vacant O site with 2 additional H near the a-SiO₂/a-InGaZnO₄ interface (model #2), 1.2 Å into the amorphous InGaZnO4 from interface 1 / HISS (remark: one site in one model; shallow levels aren't counted; the passivant doesn't stay bonded at the defect; the defect moves or rebonds away from this site) / charge state stable throughout the band gap of amorphous InGaZnO₄: 4 e
interstitial H near the a-Al₂O₃/a-InGaZnO₄ interface, 2.1 Å into the amorphous InGaZnO4 from interface 1, bonded to 1 O at charge +1, bonded to 1 Zn at charge -1 / HSE06 (remark: one site in one model; shallow levels aren't counted) / charge state stable throughout the band gap of amorphous InGaZnO₄: 1 e
interstitial H near the a-HfO₂/a-InGaZnO₄ interface, 0.3 Å into the amorphous HfO2 from interface 1, bonded to 1 O at charge +1, bonded to 1 In + 1 Zn at charge -1 / r²SCAN (remark: one site in one model; shallow levels aren't counted) / charge state stable throughout the band gap of amorphous InGaZnO₄: 1 e